First-principles data

r²SCAN+U+rVV10 run on PbVI4 in C2/m, monoclinic finished: net magnetization = 0.50 Bohr magnetons per atom
r²SCAN+U+rVV10 run on NiIrCl6 in P-31c, trigonal finished: net magnetization = 0.12 Bohr magnetons per atom
r2SCAN meta-GGA run on In2Ti3Se6 in P-1, triclinic finished: net magnetization = 0.00 Bohr magnetons per atom
r2SCAN meta-GGA run on NiV4S8 in P63/mmc, hexagonal finished: net magnetization = 0.00 Bohr magnetons per atom
r2SCAN meta-GGA run on NbNi4B2 in Cmmm, orthorhombic finished: net magnetization = 0.09 Bohr magnetons per atom
r2SCAN meta-GGA run on Sc12RuIn3 in P4/mmm, tetragonal finished: net magnetization = 0.34 Bohr magnetons per atom
r²SCAN+rVV10 run on AuSnF6 in P-1, triclinic finished: net magnetization = 0.00 Bohr magnetons per atom
r2SCAN meta-GGA run on Ba6In2Sn in Immm finished: net magnetization = 0.05 Bohr magnetons per atom
r2SCAN meta-GGA run on La3MnInS7 in P63, hexagonal finished: net magnetization = 0.00 Bohr magnetons per atom
r²SCAN+rVV10 run on Cs2Bi2USe6 in C2/m, monoclinic finished: net magnetization = 0.00 Bohr magnetons per atom
r2SCAN meta-GGA run on HfNbNi2Si4 in P4mm finished: net magnetization = 0.16 Bohr magnetons per atom
r²SCAN+U run on BaCu2RhF8 in C2/m, monoclinic finished: net magnetization = 0.08 Bohr magnetons per atom
r2SCAN meta-GGA run on Hf2Ti5In5 in C2/m, monoclinic finished: net magnetization = 0.00 Bohr magnetons per atom
r²SCAN+rVV10 run on Cs4IO5 in I4, tetragonal finished: net magnetization = 0.10 Bohr magnetons per atom
r2SCAN meta-GGA run on RbEu3F10 in Fm-3m, cubic finished: net magnetization = 1.29 Bohr magnetons per atom
r2SCAN meta-GGA run on RbSr2PuO5 in Immm, orthorhombic finished: net magnetization = 0.00 Bohr magnetons per atom
r2SCAN meta-GGA run on eta-carbide-type Ti3Cu3O finished: net magnetization = 0.19 Bohr magnetons per atom
r2SCAN meta-GGA run on La4Mg3Fe2 in P2/m finished: net magnetization = 0.00 Bohr magnetons per atom
r2SCAN meta-GGA run on La8CoGa2 in C2/m finished: net magnetization = 0.10 Bohr magnetons per atom
r²SCAN+rVV10 run on Tl2ReBr2F4 in C2/m, monoclinic finished: net magnetization = 0.00 Bohr magnetons per atom
r2SCAN meta-GGA run on Cu6MgOF11 in P1 finished: net magnetization = 0.16 Bohr magnetons per atom
r²SCAN+U run on TlVCl2F in P4/mmm, tetragonal finished: net magnetization = 0.00 Bohr magnetons per atom
r2SCAN meta-GGA run on RbKPuF6 in P-31c finished: net magnetization = 0.44 Bohr magnetons per atom
r²SCAN+rVV10 run on Cu2MnTe3 in P21/m finished: net magnetization = 0.59 Bohr magnetons per atom